Computed values

compound  space group  method  H2 release energy [eV per molecule]  first-step weight loss due to H2 release [%]
LiAlH4  P2_1/c, No. 14  DFT-r2SCAN  0.23  5.31